DFT results

| formula | symmetry | case | theory | result |
|---|---|---|---|---|
| Mn2AlGa | P4/mmm | - | r2SCAN | N(E) within ~0.4 eV of E_F 0.473 states/eV per atom; spin polarisation in the vicinity of the Fermi level -32.75 %; maximum spin magnetic moment on a single atom 2.958 Bohr magnetons; μ_orb of the most magnetic element 0.011 Bohr magnetons |
| HfZrNi₂Si₂Ge₂ | No. 6 | periodic 2/2 multilayer | r2SCAN+rVV10 | ΔH_f -0.62 eV/atom |